Formula	Symmetry	System	Theory	Remark	Isotropic ²⁹Si hyperfine parameter A_iso [MHz]	Anisotropic ²⁹Si hyperfine constant b (A∥ = a + 2b) [MHz]
diamond cubic Si	-	Pt on a lattice site neighboring Al on a lattice site, charge 0, spin 1/2, about C1 symmetry, nucleus: Si with 4 Si at 2.35 to 2.36 Å, 3.77 Å from the atom with the most spin	DFT-HSE06	the isotropic part lacks core polarization	-19.5	-4.24
low quartz (SiO2)	-	native O interstitial neighboring a native O interstitial, charge +1, spin 1/2, about C2 symmetry, nucleus: Si with 4 O at 1.59 to 1.64 Å, 2.82 Å from the atom with the most spin, mean of 2 alike	PBEsol on HSE06 geometries	the isotropic part lacks core polarization	-1.11	-0.59
4H-SiC	P6_3mc, hexagonal	missing C atom neighboring P substituting for C, 4H polytype, charge +2, spin 1/2, on the quasi-cubic site of C and the quasi-cubic site of C, about C1 symmetry, nucleus: Si with 3 C at 1.83 to 1.87 Å, with the most spin	r2SCAN on HSE06 geometries	the isotropic part lacks core polarization	-131	-23.2
beta-Si3N4	-	Si antisite on the N site, charge +2, spin 1/2, on the N site with 3 Si at a mean 1.73 Å, about C1 symmetry, nucleus: Si with 3 N at 1.68 to 1.70 Å and 1 Si at 2.33 Å, 2.33 Å from the atom with the most spin	PBEsol on HSE06 geometries	the isotropic part lacks core polarization	-73.2	-15.9